First-principles data

Formula; Symmetry; System; Theory; Remark; Result
GaAl5N6; Cm; Sn substituting for Al (site 5 of 5), 6.67% Sn; DFT (LDA); -; "unit-cell parameter a 11.46 Å; unit cell dimension b 3.124 Å; c-axis length 7.441 Å; average distance from the dopant site to its 4 nearest neighbors 2.134 Å; change in cell volume per atom 2.979 %"
NbW; Cmmm; (010) surface, 6.8 Å film; DFT-PBE; -; mean density of states in a window of roughly ±0.2 eV centred on EF 1.091 states/eV per atom
rock-salt LiCl; Fm-3m; (001) surface, 12.9 Å film; DFT-PBEsol; -; ionization potential 7.1 eV
CuMgS2; C2/m; (100) surface, 13.3 Å film; DFT-PBEsol; -; workfunction 5.3 eV
B11 TiCu(001) surface; -; t_film = 5.8 Å; MACE-MPA-0 (machine-learned potential); -; γ_surf 2.1 J/m^2
monoclinic aluminum niobate(100) surface; -; t_film = 5.8 Å; PET-MAD-S 1.6+D3(BJ) (machine-learned potential); -; γ_surf 0.9 J/m^2
AlGaMgO4; R3m; (11-20) surface, 7.9 Å film; DFT-PBEsol; -; EA 3.3 eV
trigonal SnSi2Ge3(11-20) surface; P3m1; H-passivated thin film, t = 6.2 Å; DFT-PBE; -; "film thickness t between the outermost non-hydrogen atom centers 4.371 Å; d_min (non-H atoms only) 2.414 Å"
orthorhombic InAl2P3; Imm2; neutral Al on the In site, 30-atom supercell; MS2; -; "computed largest energy gap near the Fermi level 1.935 eV; computed HOMO-LUMO energy gap ΔEHL 1.935 eV"
MoSSe; P3m1; sheet, 3 layers; HSE06@PBE; doubtful; EA 3.5 eV
tetragonal Fe2CoNi2; I4/mmm; Ga-for-Ni substitution, substituted fraction x = 1/10; DFT-PBEsol; -; "unit-cell parameter a 2.476 Å; c-axis length 17.55 Å; average distance from the dopant site to its 12 nearest neighbors 2.508 Å; change in cell volume per atom 0.900 %"
monoclinic In2GaAl3P3N3; Cm; -; SevenNet-0 (machine-learned potential); -; "G_VRH 29.17 GPa; Young's modulus (Voigt–Reuss–Hill average) 78.27 GPa; highest Gamma-point phonon wavenumber of the calculated cell 522.1 1/cm; mixing energy relative to In2GaAl3N6 and In2GaAl3P6 in the P31m structure 177.3 meV per atom; Voigt-Reuss-Hill Poisson ratio ν_VRH 0.342; hardness (Vickers, empirical estimate) 4.405 GPa"
NiCr2Te4; C2/m; (001) surface, 17.9 Å film; DFT-PBE; -; "density of states at the Fermi energy 0.808 states/eV per atom; near-EF spin polarization 12.33 %; max. atomic spin moment ms 3.077 Bohr magnetons"
orthorhombic NbW2Mo3(010) surface; Amm2; t_film = 6.8 Å; DFT-PBEsol; doubtful: it includes the strain energy of another functional's geometry; γ_surf 3.4 J/m^2
hexagonal Ti3CrMo2N6; P-6; -; PET-OMat-S (machine-learned potential); -; "G_VRH 125.4 GPa; Young's modulus (Voigt–Reuss–Hill average) 323.8 GPa; second-order elastic constant C11 408.9 GPa; second-order elastic constant C12 207.8 GPa; second-order elastic constant C13 131.3 GPa; second-order elastic constant C33 573.3 GPa"
CdZnCl4; C2/m; sheet, 3 layers; PBE+D3(BJ); -; EA 4.0 eV
TiMo6; C2/m; (100) surface, 8.9 Å film; DFT (LDA); -; mean density of states in a window of roughly ±0.2 eV centred on EF 0.729 states/eV per atom
C40 VSi2; P6422; (0001) surface, 10.6 Å film; MACE-MPA-0 (machine-learned potential); -; γ_surf 1.9 J/m^2
hexagonal LaZn3Si2; P6/mmm; neutral La vacancy, 36-atom supercell; DFT-PBEsol; -; mean density of states in a window of roughly ±0.4 eV centred on EF 0.399 states/eV per atom
monoclinic WMoS2Se2; Cm; two-dimensional crystal, 1 layer thick; DFT (r2SCAN); -; hole eff. mass (directional harmonic avg.) 0.529 m_e
2H-lead(II) iodide; P-3m1; two-dimensional crystal, 2-layer; PBE0@PBE; -; EA 3.3 eV
monoclinic BiSb3SeTe5; Cm; neutral Sb on the Te site (site 2 of 5), 30-atom supercell, referenced to the pure elements; PBE+D3(BJ); -; ΔEf 0.7 eV
rhombohedral Mo3Ru3Co; R3m; -; PET-OMat-S (machine-learned potential); -; heat of formation 0.2 eV per atom
Cu (copper); -; (110)-oriented film, approximately 8 Å thick; DFT (LDA); doubtful; mean density of states in a window of roughly ±0.2 eV centred on EF 0.387 states/eV per atom
stannite-type copper cobalt tin sulfide; -; Cr-for-Co substitution, substituted fraction x = 1/4; DFT (r2SCAN); -; computed HOMO-LUMO energy gap ΔEHL 0.000 eV
monoclinic Hf4PtS8Se2; Cm; -; PBE+D3(BJ); -; "unit-cell parameter a 21.30 Å; unit cell dimension b 3.619 Å; c-axis length 8.669 Å; mass per unit volume 6.790 g/cm³; nearest-neighbor distance averaged over all atoms 2.511 Å; β angle of the conventional unit cell 104.4 °"
triclinic TiHfTaNbO8; P-1; -; SevenNet-0 (machine-learned potential); -; heat of formation -2.9 eV per atom
Hf4Zr6AlVN12; C2; -; DFT-PBEsol; -; heat of formation -1.7 eV per atom
Ta2NbN3; P-62c; -; DFT (LDA); -; mean density of states in a window of roughly ±0.4 eV centred on EF 0.123 states/eV per atom
orthorhombic Sc2GaN3(010) surface; Immm; t_film = 8.9 Å; revPBE; -; EA 3.0 eV
orthorhombic In2Al2AsPBi2; Cmm2; -; DFT-PBE; doubtful: it includes the strain energy of another functional's geometry; mixing energy relative to InAlAsBi and InAlPBi in the Pmm2 structure 0.606 meV per atom
Sc4AlGaN6; C2/m; (010) surface, 13.8 Å film; DFT (r2SCAN); -; "nearest-neighbor distance averaged over all atoms 2.102 Å; distance between the top and bottom atomic planes of the slab 12.04 Å; separation of the closest pair of atoms 1.984 Å"